First-principles data

Within WC, CdNa (Pmmn, orthorhombic) (+1.2% uniaxial strain along [100]) is found to have a D(E) averaged from about 0.2 eV below to about 0.2 eV above EF of 0.396 states/eV per atom, an E(ε) − E(0) of 0.480 meV/atom and a uniaxial stress (+ tensile, − compressive) of 0.436 GPa.
Within WC, FeMnNiPd (Pmm2, orthorhombic) is found to have a D(E) averaged from about 0.2 eV below to about 0.2 eV above EF of 0.873 states/eV per atom, a ⟨vF⟩ of 3.083 10⁵ m/s, a spin polarization P close to the Fermi level of -44.19 % and a largest atomic spin magnetic moment of 3.337 Bohr magnetons.
Hf2N4TiZr (C2/m, monoclinic) was studied in LDA, where its D(E) averaged from about 0.2 eV below to about 0.2 eV above EF equals 0.362 states/eV per atom.
ZrTa4C5 (C2/m) (+2.4% biaxial strain in the (001) plane, other dimensions held) was studied in r2SCAN, where its D(E) averaged from about 0.2 eV below to about 0.2 eV above EF equals 0.286 states/eV per atom and its avg. in-plane stress (+ = tension) equals 16.76 GPa.
Al4CuNi3 (R-3m, rhombohedral) (+1% biaxial strain in the (0001) plane) was studied in PBEsol, where its D(E) averaged from about 0.2 eV below to about 0.2 eV above EF equals 0.338 states/eV per atom, its E(ε) − E(0) equals 2.703 meV/atom and its avg. in-plane stress (+ = tension) equals 3.576 GPa.
Ba2Se6TiZr (Pmm2, orthorhombic) was studied in PW91 (remark: doubtful), where its D(E) averaged from about 0.2 eV below to about 0.2 eV above EF equals 0.107 states/eV per atom.
Within PBEsol, BaO3Ta (Pm-3m, cubic) (+3% biaxial strain in the (111) plane) is found to have a D(E) averaged from about 0.2 eV below to about 0.2 eV above EF of 0.254 states/eV per atom.
Within LDA, HfSi4CGe4 (R3m) is found to have a D(E) averaged from about 0.2 eV below to about 0.2 eV above EF of 0.430 states/eV per atom.
Within r2SCAN, rock-salt CGe is found to have a D(E) averaged from about 0.2 eV below to about 0.2 eV above EF of 0.386 states/eV per atom and a ⟨vF⟩ of 7.134 10⁵ m/s.
Al3Sc2Ta2 (P6/mmm, hexagonal) (+0.5% biaxial strain in the (0001) plane) was studied in LDA, where its D(E) averaged from about 0.2 eV below to about 0.2 eV above EF equals 0.595 states/eV per atom.
Within PBEsol, C15 HfV2 (Fd-3m) is found to have a D(E) averaged from about 0.2 eV below to about 0.2 eV above EF of 2.192 states/eV per atom.
PtAu (P-6m2) was studied in revPBE, where its D(E) averaged from about 0.2 eV below to about 0.2 eV above EF equals 0.496 states/eV per atom and its ⟨vF⟩ equals 7.384 10⁵ m/s.